DFT results

Na4TiO4 (space group P-1), neutral oxygen monovacancy (VO) (site 3 of 4), 36-atom cell, from the pure elements / DFT-HSE06 (remark: doubtful: it includes the strain energy of another functional's geometry) / ΔE_f: 5.75 eV